Computed values

O monovacancy close to the am-SiO₂/beta-Ga₂O₃(010) heterointerface, 0.9 Å from interface 1 on the β-Ga₂O₃ side, 3-fold Ga-coordinated site | r2SCAN meta-GGA (remark: one site in one model; the same calculation in HSE06 missed its lab check) | effective correlation energy U (charge +1): -0.32 eV
antiparallel bilayer of Bi2Se3 in AbCaB CbAcB stacking, stacking written from the bottom layer up, anion sites capitalized | rev-vdW-DF2 (remark: not checked against measurements; sensitive to the choice of valence shells) | interlayer spacing between the facing atomic planes: 2.737 Å
clean GaAs(110) surface, etch step *AsH + HF(g) → F (on 1 Ga) + *AsH-H (HF splitting its H-F bond; once the site has reacted with 1 HF), in-plane cell area of 1.35 nm² | rev-vdW-DF2//r²SCAN+rVV10 (remark: not checked against measurements) | adsorption energy before reaction (negative if bound): -0.84 eV | reaction energy (from the separated reactants to the product): -0.02 eV
baddeleyite (ZrO₂), La–H defect pair (La_Zr–Hᵢ), charge +1, spin 1/2, about C1 symmetry, nucleus: Zr with 7 O at 2.01 to 2.37 Å, 2.13 Å from the atom with the most spin | HSE06 hybrid DFT (remark: a lower, rearranged state exists; the isotropic part lacks core polarization) | axial ⁹¹Zr hyperfine coupling b (A∥ = a + 2b): -1.21 MHz
amorphous oxide with a metal composition of In:Ga:Zn = 2:1:1, nearest metal to an H on metal at an O vacancy holding one H (charge +1) | HSE06 ΔSCF on r²SCAN geometries (remark: not checked against measurements; a learned potential made the glass; some sites include a lasting rearrangement of the glass) | scatter (1σ) of the core-level In 3d binding-energy shift (over 9 sites where that is In): 0.23 eV | scatter (1σ) of the core-level Zn 2p binding-energy shift (over 7 sites where that is Zn): 0.22 eV
gas-phase dissociation Fe(iPr-amd)2 → Fe(iPr-amd) + iPr-amd, iPr-amd: N,N'-diisopropylacetamidinato | r²SCAN-D4//ωB97X-D3(BJ) (remark: not checked against measurements; a ground state's spin is unsure) | bond dissociation energy at 0 K: 4.15 eV
reaction 31 NiCp(NO)(g) + 31 SiHCl3(g) + 105 H2(g) → Ni31Si12(s) + 31 CpH(g) + 19 SiCl2(g) + 55 HCl(g) + 31 NH3(g) + 31 H2O(g) | rev-vdW-DF2 (remark: this method missed its lab check, putting depositions too far uphill) | electronic reaction energy: -50.86 eV | reaction free energy with each gas at 1 bar (200 °C): -47.55 eV | reaction free energy with each gas at 1 bar (300 °C): -49.89 eV | reaction free energy with each gas at 1 bar (400 °C): -51.92 eV
AlN (aluminum nitride), C–Sc defect pair (C_N–Sc_Al), charge 0, spin 1/2, about C3v symmetry, nucleus: Al with 3 N at 1.88 to 1.90 Å and 1 C at 1.95 Å, 1.95 Å from the atom with the most spin, mean of 3 alike | DD-PBE0 on HSE06 geometries | quadrupole coupling eQVzz/h of ²⁷Al: 3.07 MHz | net spin on the atom (in its Voronoi cell): 0.007 electrons
Cu on the Ta site at the (112̄2) twin boundary in WC-type TaN, substituted for the most compressed Ta atom, one solute atom per 0.84 nm² of grain boundary | r2SCAN meta-GGA (remark: not checked against measurements) | segregation energy from a substitutional site in bulk TaN (negative if bound): -0.08 eV
Zn at the (112̄1)[11̄00] symmetric tilt grain boundary in hcp Ru, replacing Ru, 4.77 solute atoms per nm² | r2SCAN meta-GGA (remark: the solute changed the boundary's structure) | shortest Zn-Ru distance: 2.47 Å | Bader charge of the Zn solute: 0.33 e | expansion normal to the boundary, relative to the clean one: -0.04 Å
rutile GeO2 (P42/mnm), Zn on Ge's site, charge +1, spin 3/2, about C2h symmetry | r²SCAN on HSE06 geometries | net spin on all the Ge atoms: -0.09 electrons | net spin on all the O atoms: 2.91 electrons | net spin on all the Zn atoms: 0.18 electrons
interstitial Cl in amorphous In-Ga oxide (In:Ga = 1:1), mean over sites | r2SCAN meta-GGA (remark: a learned potential made the glass; not checked against measurements; a lower hop is often missed; one hop doesn't show how mobile it is) | lowest single-hop barrier (charge -1, Cl moves to another place): 1.35 eV
amorphous oxide with a metal composition of In:Ga:Zn = 3:1:1, O atom (bonded to 1 In and 1 Ga; 2.41 Å from the defect) at interstitial H (charge +1; as a hydroxyl; nearest metals In at 2.5 Å, Ga at 2.6 Å, In at 2.7 Å, In at 2.7 Å and In at 2.7 Å) | r2SCAN meta-GGA (remark: such values missed their lab check; a learned potential made the glass) | quadrupole coupling C_Q of ¹⁷O: 4.69 MHz | field-gradient asymmetry η: 0.68
gas-phase oxidative addition Rh(acac)(cod) + CH4 → RhH(acac)(CH3)(cod), acac: acetylacetonate, cod: 1,5-cyclooctadiene | PBE0-D3(BJ)//ωB97X-D3(BJ) (remark: the same calculation in ωB97M-V missed its lab check on transition metals' reaction enthalpies; a species has a lower, rearranged form) | reaction enthalpy at 298 K: 115.7 kJ/mol
otherwise adsorbate-free Si(001)(2×1) whose topmost atomic layer is Ge, reaction SiHCl* → SiH* + Cl* (decomposition of an adsorbed fragment; the group's Cl moves to a surface Ge atom that is two bonds from its site) bridging the two atoms of one dimer (Ge and Ge), simulation cell of area 2.36 nm² | r²SCAN+rVV10 (remark: this method missed its lab check on barriers; other bonds change too) | activation barrier: 1.25 eV | reverse barrier: 0.71 eV
homogeneous gas reaction in which BBr₃ and TiCl₄ swap ligands to yield BBr₂Cl and TiBrCl₃ | r²SCAN-D4//ωB97X-D3(BJ) (remark: not checked against measurements) | transition-state enthalpy at 298 K (relative to the separated reactants, singlet path, step 1 of 2): 36.4 kJ/mol
WBr adsorbed on the Si-terminated (112) surface of tetragonal WSi₂ precovered with Si at 14.5 nm⁻², A = 1.24 nm² | RPBE//rev-vdW-DF2 (remark: the same calculation in rev-vdW-DF2 missed its lab check on clean surfaces; the surface itself rearranges; the layer rearranges into a lower form than its reference; the search may have missed a lower arrangement of the layer) | formation energy (against W(s), HBr(g) and H2(g)): -0.51 eV | change in adsorption energy from the clean surface (positive if weaker): 0.54 eV
solid Cr2(C11H19N2)4 (C11H19N2 has SMILES CC(C)(C)c1cc(C(C)(C)C)[n-]n1), molecular crystal, sp. gr. P2/c, Z(primitive) = 4 | rev-vdW-DF2 (remark: the crystal's bond lengths may be wrong, to judge by measurements) | density: 1.148 g/cm³ | lattice constant along the unique axis: 11.489 Å
amorphous In-Ga-Zn oxide (In:Ga:Zn = 3:1:2), Ga atom (bonded to 4 O; to 5 O without the defect; 2.28 Å from the defect) at an O vacancy holding two H (charge 0; as two H on metals; the missing O was bonded to 2 In, 1 Ga and 1 Zn; nearest metals In at 2.0 Å, In at 2.2 Å, Ga at 2.3 Å, Zn at 2.8 Å and Ga at 3.3 Å) | HSE06 on r²SCAN geometries (remark: such values missed their lab check; a learned potential made the glass; includes a lasting rearrangement of the glass) | quadrupole coupling C_Q of ⁷¹Ga: 13.1 MHz
shorted capacitor of wurtzite Al0.67Sc0.33N (0001) on Pt(111) and under Zr-ended ZrN(111), 8 cation planes thick, ordered alloy with zigzag chains of the rarer cation, fcc Pt and rock-salt ZrN strained to fit the film, abrupt single-domain model, polarized toward the top interface | TASK on r²SCAN+rVV10 geometries (remark: the same calculation in HSE06 missed its lab check) | electron barrier (interface that the polarization points away from): 2.15 eV | electron barrier (interface that the polarization points toward): 0.69 eV | hole barrier (interface that the polarization points away from): 1.50 eV | hole barrier (interface that the polarization points toward): 2.95 eV
Zn₂SnO₄ (P₄₁₂₂), with 6.25% of Zn replaced by Ga (1.5 × 10^21 cm^-3), dopants: neutral and periodic, site neighbors: 6 O, lattice: undoped r2SCAN, site symmetry: 2, SOC: off | HSE06 on r²SCAN geometries (remark: this method missed its lab check; another form is close in energy, and other methods may prefer it) | optical effective mass along c (undoped host with as many electrons in rigid bands): 0.449 m_e | optical effective mass perpendicular to c (undoped host with as many electrons in rigid bands): 0.457 m_e
polar orthorhombic (Pca21) HfO₂ with Lu on 6.25% of the cation sites and compensating vacancies on 1.56% of the O sites, (001)-oriented film at +2% biaxial strain, single Hf₃₀Lu₂O₆₃ special quasirandom structure | r²SCAN+rVV10 | volume per cation site: 34.32 Å³ | mean polar displacement of the anions from their fluorite sites: 0.255 Å | mean in-plane stress (positive if tensile): 8.5 GPa
ferroelectric o-phase (Pca21) HfO₂ (001) layer between two grounded W (110) contacts, 8 cation planes thick, bcc W strained to fit the film, abrupt single-domain model, polarization counted from cubic fluorite, with 1/2 O removed for each outermost cation at its top interface, polarized away from the top interface, planes counted from the interface that the polarization points away from | r²SCAN+rVV10 (remark: not checked against measurements) | density of states at the Fermi level in cation plane 7: 0.0085 per eV per cation | density of states at the Fermi level in cation plane 8: 0.23 per eV per cation
β-Ga₂O₃:Mn (C2/m) with [Mn] = 3.2×10²¹ cm⁻³ (8.33% of the Ga sites), charge-neutral periodic doping, site bonded to 6 oxygen atoms, cell fixed to the undoped r2SCAN lattice, dopant site symmetry m, no spin-orbit interaction | HSE06 on r²SCAN geometries (remark: not checked against measurements; another form is close in energy, and other methods may prefer it) | mean energy of the second-lowest minority-spin Mn d level in the conduction band (above the valence band edge): 7.32 eV | bottom of the second-lowest minority-spin Mn d level in the conduction band (above the valence band edge): 6.89 eV | top of the second-lowest minority-spin Mn d level in the conduction band (above the valence band edge): 7.61 eV | filling of the second-lowest minority-spin Mn d level in the conduction band: 0.0 % | share on Mn of the second-lowest minority-spin Mn d level in the conduction band: 69 %
C (Fd-3m), Ti on C's site, charge -1, 1 unpaired electron | r2SCAN meta-GGA (remark: rough, as its electronic state depends on the k-points) | distance from Ti to C (the 4 nearest C): 1.85 Å | stretching force constant between Ti and C (the 4 nearest C): 28.5 eV/Å²
α-AlF₃(011̄2) at the hexacoordinated surface site, reaction Al(NH2)2* + F* + NH3(g) → Al(NH2)3* + HF(g) at a top Al atom (originally bonded to 6 F), cell area 1.92 nm² | RPBE//r²SCAN+rVV10 (remark: not checked against measurements) | reaction energy of the ligand's uptake: 1.04 eV
Hf₀.₅Zr₀.₅O₂ in the polar orthorhombic phase (space group Pca2_1, No. 29) with uncompensated V_O on 3.12% of O sites, (111) epitaxial film, biaxial strain of +2%, alloy modelled by one Hf₁₆Zr₁₆O₆₂ SQS, spatially uniform switching via a tetragonal structure | r2SCAN meta-GGA (remark: not checked against measurements; the tetragonal structure is distorted) | switching barrier: 50.5 meV per formula unit | energy of the reversed state relative to the start, with the dopants left in place: -3.6 meV per formula unit | spontaneous polarization (half the charge switched along c): 47.8 μC/cm²
SiO₂(101) (α-cristobalite, 4.9 single silanols/nm²), band of the C-H stretch of CH2 bonded to C and N (the lower in wavenumber of 2 such; one mode per cell) at the reacting site before the step O-Hf(NEtMe)(OH)2* + H2O → O-Hf(OH)3* + HNEtMe (earlier: Hf(NEtMe)4 binds at O-H and loses NEtMe as HNEtMe, then H2O replaces the grafted group's NEtMe with OH, releasing HNEtMe (twice)), simulation cell of 1.6 nm² | r²SCAN+rVV10 | mean length of the stretching bonds: 1.101 Å | Cartesian force constant between the bond's two atoms (along the bond): 27.3 eV/Å²
the reaction Al(Me-amd)I* → AlI* + Me-amd* on Al/Cu-terminated η2-CuAl(001) (axes b < c < a), Me-amd: N,N'-dimethylacetamidinate | rev-vdW-DF2 (remark: the saddle has no imaginary mode on a rigid slab) | Al-N distance in the transition state (breaking bond): 3.18 Å | net Bader charge on the adsorbate in the transition state: -0.75 e | zero-point correction to the forward barrier: 0.01 eV
non-crystalline HfAl₂O₅, reaction Hf-O + HBr → Hf-Br + H-O of one molecule with one Hf-O bond, for one 2.11 Å Hf–O linkage taken as typical, its attacked Hf having 7 bonds to O and its outgoing O having 2 to Al and 1 to Hf, at 100° and 101° to the linkage | r²SCAN+rVV10 (remark: a learned potential made the glass; other bonds change too; the molecule falls apart with no barrier; the attacked bond doesn't fully break; includes a lasting rearrangement of the glass) | zero-point correction to the reaction energy (from the free gas and the empty glass): 0.17 eV
GaP (gallium phosphide), Te–vacancy defect pair (Te_P–Va_P), lowest formation energy configuration for each q | DD-r²SCAN (remark: not checked against measurements) | lowest principal value of the elastic dipole (positive if it expands the crystal) (charge 0): -8.9 eV | middle principal value of the elastic dipole (positive if it expands the crystal) (charge 0): -6.8 eV | highest principal value of the elastic dipole (positive if it expands the crystal) (charge 0): 8.0 eV
tetragonal PbTiO₃ (P4mm), substitutional Ba on the Pb site (Ba_Pb), dopant-favourable growth limit, (Δμ_Ba, Δμ_Pb) = (-5.79, -1.49) eV with respect to the elements | r²SCAN with HSE06 band edges (remark: not checked against measurements) | formation energy with Fermi level at valence band top (charge 0): 0.07 eV | formation energy with Fermi level in mid gap: 0.07 eV